PET-MAD-S 1.6 (machine-learned potential) run on F6HgPb2 (space group Immm) (remark: without LO-TO splitting) finished: highest Γ-point phonon frequency = 331 cm^-1
MACE-MPA-0 (machine-learned potential) run on Hf4CN (space group Cmmm) (remark: without LO-TO splitting) finished: highest Γ-point phonon frequency = 483 cm^-1
PET-OMat-S (machine-learned potential) run on ordered Ta0.8Nb0.2Ir (space group P4/mmm) (remark: without LO-TO splitting) finished: highest Γ-point phonon frequency = 202 cm^-1
MACE-MPA-0 (machine-learned potential) run on Co3Ge2Zn2 (space group R-3m) (remark: without LO-TO splitting) finished: highest Γ-point phonon frequency = 264 cm^-1
PBEsol run on Pt4RhTa5 (space group P4/mmm) (remark: without LO-TO splitting) finished: highest Γ-point phonon frequency = 206 cm^-1
SevenNet-l3i5 (machine-learned potential) run on InPd2Sb (space group P2_1/c) (remark: without LO-TO splitting) finished: highest Γ-point phonon frequency = 172 cm^-1
PBEsol run on CoPt4Zn (space group P4/mmm) (remark: without LO-TO splitting) finished: highest Γ-point phonon frequency = 250 cm^-1
MACE-MPA-0 (machine-learned potential) run on Hf2RuSi2 (space group P4/mbm) (remark: without LO-TO splitting) finished: highest Γ-point phonon frequency = 397 cm^-1
PET-MAD-S 1.6 (machine-learned potential) run on Au4Cu5Pt (space group P4/mmm) (remark: without LO-TO splitting) finished: highest Γ-point phonon frequency = 203 cm^-1
SevenNet-0 (machine-learned potential) run on PbSeSn4Te4 (space group I4/mmm) (remark: without LO-TO splitting) finished: highest Γ-point phonon frequency = 117 cm^-1
MACE-MPA-0 (machine-learned potential) run on Al2C2La (space group P-3m1) (remark: without LO-TO splitting) finished: highest Γ-point phonon frequency = 580 cm^-1
MACE-MPA-0 (machine-learned potential) run on RbSnCl2I (space group P-1) (remark: without LO-TO splitting) finished: highest Γ-point phonon frequency = 260 cm^-1
PBEsol run on ordered PbS0.25Se0.75 (space group P2_1/m) (remark: without LO-TO splitting) finished: highest Γ-point phonon frequency = 181 cm^-1
PET-OMat-S (machine-learned potential) run on Sc3AuGa2 (space group P4/mmm) (remark: without LO-TO splitting) finished: highest Γ-point phonon frequency = 221 cm^-1
PBEsol run on Co7Ni2 (space group P-31m) (remark: without LO-TO splitting) finished: highest Γ-point phonon frequency = 280 cm^-1
SevenNet-l3i5 (machine-learned potential) run on Cu4Pt (space group I4/mmm) (remark: doubtful: it relaxed to a cell whose proportions differ from the given one's by over 8%; without LO-TO splitting) finished: highest Γ-point phonon frequency = 259 cm^-1
PBEsol run on AsCu2GaSe4 (space group I-42m) (remark: without LO-TO splitting) finished: highest Γ-point phonon frequency = 230 cm^-1
PBEsol run on In5NiPd6 (space group Immm) (remark: without LO-TO splitting) finished: highest Γ-point phonon frequency = 197 cm^-1
PET-OMAD-S (machine-learned potential) run on CaIn3Sc2 (space group P4/mmm) (remark: without LO-TO splitting) finished: highest Γ-point phonon frequency = 188 cm^-1
PBEsol run on Cs3O4Pt (space group I4/mmm) (remark: without LO-TO splitting) finished: highest Γ-point phonon frequency = 711 cm^-1
PBEsol run on BaCoO8Te2 (space group C2/m) (remark: without LO-TO splitting) finished: highest Γ-point phonon frequency = 773 cm^-1
PBEsol run on Rh3W (space group I4/mmm) (remark: without LO-TO splitting) finished: highest Γ-point phonon frequency = 234 cm^-1
PBEsol run on Pt4Ti (space group Imma) (remark: without LO-TO splitting) finished: highest Γ-point phonon frequency = 231 cm^-1
MACE-MPA-0 (machine-learned potential) run on GeNi4Zn3 (space group I4/mmm) (remark: without LO-TO splitting) finished: highest Γ-point phonon frequency = 227 cm^-1